wurtzite GaN (P63mc), Li on Ga's site next to P on N's site; r2SCAN meta-GGA (remark: Li_Ga–P_N can rearrange into a lower defect); relative energy of the most stable configuration found at 3.23 Å separation (q = -2, closest pair set to zero): 0.08 eV; relative energy of the most stable configuration found at 3.73 Å separation (q = -2, closest pair set to zero): 0.17 eV; relative energy of the most stable configuration found at 3.74 Å separation (q = -2, closest pair set to zero): 0.20 eV; relative energy of the most stable configuration found at 4.54 Å separation (q = -2, closest pair set to zero): 0.18 eV
wurtzite zinc oxide (P6_3mc), complex formed by a substitutional magnesium impurity at the zinc site and a substitutional sodium impurity at the zinc site; r2SCAN meta-GGA; relative energy of the most stable configuration found at 4.56 Å separation (q = -1, closest pair set to zero): -0.01 eV
zinc-blende indium phosphide (F-43m), complex formed by a substitutional beryllium impurity at the indium site and a substitutional oxygen impurity at the phosphorus site; r2SCAN meta-GGA; relative energy of the most stable configuration found at 4.9 Å separation (q = 0, closest pair set to zero): 0.37 eV
4H-silicon carbide (P6_3mc), complex formed by a substitutional germanium impurity at the silicon site and a substitutional phosphorus impurity at the carbon site; r2SCAN meta-GGA; relative energy of the most stable configuration found at 3.61 Å separation (q = +1, closest pair set to zero): -0.05 eV
wurtzite aluminum nitride (P6_3mc), complex formed by a substitutional magnesium impurity at the aluminum site and a vacancy on the aluminum sublattice; r2SCAN meta-GGA (remark: Mg_Al–v_Al(-4) may not be converged; Mg_Al–v_Al can rearrange into a lower defect); relative energy of the most stable configuration found at 4.37 Å separation (q = -4, closest pair set to zero): -0.35 eV
monoclinic HfO2 (P21/c), Al on Hf's site next to N on O's site; r2SCAN meta-GGA; relative energy of the most stable configuration found at 4.6 Å separation (q = -2, closest pair set to zero): -0.23 eV; relative energy of the most stable configuration found at 4.92 Å separation (q = -2, closest pair set to zero): -0.17 eV
CuAu-type As2GaIn, complex formed by a substitutional sulfur impurity at the arsenic site and a substitutional zinc impurity at the gallium site, ordered alloy structure; r2SCAN meta-GGA; relative energy of the most stable configuration found at 4.84 Å separation (q = 0, closest pair set to zero): 0.28 eV; relative energy of the most stable configuration found at 5.01 Å separation (q = 0, closest pair set to zero): 0.30 eV
carbon (Fd-3m), complex formed by germanium on a lattice site and magnesium on a lattice site; r2SCAN meta-GGA; relative energy of the most stable configuration found at 2.52 Å separation (q = -2, closest pair set to zero): -1.79 eV; relative energy of the most stable configuration found at 2.95 Å separation (q = -2, closest pair set to zero): -1.90 eV; relative energy of the most stable configuration found at 3.56 Å separation (q = -2, closest pair set to zero): -1.51 eV
zinc-blende GeSi, complex formed by a substitutional arsenic impurity at the silicon site and a substitutional phosphorus impurity at the germanium site, ordered alloy structure; r2SCAN meta-GGA (remark: As_Si–P_Ge(+2) can rearrange into a lower defect; As_Si–P_Ge can rearrange into a lower defect); relative energy of the most stable configuration found at 4.6 Å separation (q = +2, closest pair set to zero): -0.46 eV
beta-silicon nitride, complex formed by a substitutional hafnium impurity at the silicon site and a substitutional oxygen impurity at the nitrogen site; r2SCAN meta-GGA; relative energy of the most stable configuration found at 3.38 Å separation (q = +1, closest pair set to zero): 0.76 eV; relative energy of the most stable configuration found at 3.91 Å separation (q = +1, closest pair set to zero): 0.71 eV
diamond-cubic germanium (Fd-3m), complex formed by arsenic on a lattice site and gallium on a lattice site; r2SCAN meta-GGA; relative energy of the most stable configuration found at 4.01 Å separation (q = 0, closest pair set to zero): 0.28 eV; relative energy of the most stable configuration found at 4.71 Å separation (q = 0, closest pair set to zero): 0.33 eV; relative energy of the most stable configuration found at 5.68 Å separation (q = 0, closest pair set to zero): 0.35 eV
beta-Ga2O3 (C2/m), F on O's site next to Ti on Ga's site; r2SCAN meta-GGA; relative energy of the most stable configuration found at 3.64 Å separation (q = +2, closest pair set to zero): -0.08 eV
corundum (alumina), complex formed by a substitutional fluorine impurity at the oxygen site and a substitutional nitrogen impurity at the oxygen site; r2SCAN meta-GGA; relative energy of the most stable configuration found at 3.79 Å separation (q = 0, closest pair set to zero): 0.26 eV; relative energy of the most stable configuration found at 3.96 Å separation (q = 0, closest pair set to zero): 0.41 eV; relative energy of the most stable configuration found at 4.34 Å separation (q = 0, closest pair set to zero): 0.37 eV
cubic yttrium oxide (Ia-3), complex formed by a substitutional zirconium impurity at the yttrium site and a substitutional zirconium impurity at the yttrium site; r2SCAN meta-GGA; relative energy of the most stable configuration found at 5.31 Å separation (q = +2, closest pair set to zero): -0.09 eV; relative energy of the most stable configuration found at 5.35 Å separation (q = +2, closest pair set to zero): -0.11 eV
diamond cubic silicon, complex formed by carbon on a lattice site and phosphorus on a lattice site; r2SCAN meta-GGA; relative energy of the most stable configuration found at 3.85 Å separation (q = +1, closest pair set to zero): -0.66 eV; relative energy of the most stable configuration found at 4.52 Å separation (q = +1, closest pair set to zero): -0.74 eV; relative energy of the most stable configuration found at 5.45 Å separation (q = +1, closest pair set to zero): -0.71 eV
2H-molybdenum disulfide, complex formed by a substitutional chlorine impurity at the sulfur site and a substitutional niobium impurity at the molybdenum site; r2SCAN meta-GGA; relative energy of the most stable configuration found at 3.98 Å separation (q = 0, closest pair set to zero): 0.27 eV; relative energy of the most stable configuration found at 4.61 Å separation (q = 0, closest pair set to zero): 0.49 eV; relative energy of the most stable configuration found at 5.08 Å separation (q = 0, closest pair set to zero): 0.28 eV